[r2SCAN+U] Li2CoAlO4 (#12): net spin moment = 0.00 μB per atom